Calculated properties

Compound; Space group; System; Method; Difference in reflectivity between polarization directions at a wavelength of 800 nm [points]
MgN6; P63/m; wavelength: 800, thickness: 10; GGA-PBEsol; 20